DFT results

At the r2SCAN level, monoclinic Mo<sub>12</sub>Ge<sub>12</sub>Si<sub>12</sub>H in Pm (no spin) shows a density of 7.28 g/cm^3, a cohesion energy of 4.94 eV per atom and a DOS at E<sub>F</sub> of 0.087 per eV per atom.